{"formula": "LaY₂Pd₉", "sg": "P4/mmm, No. 123", "case": "neutral palladium interstitial, simulation box of 24 atoms", "xc": "r²SCAN", "density of states within about 0.4 eV of the Fermi level [states/eV per atom]": 0.334}
{"formula": "B3NPAs", "sg": "Cm", "case": "(010) surface, 5.9 Å film", "xc": "HSE06", "theoretical band gap [eV]": 2.22}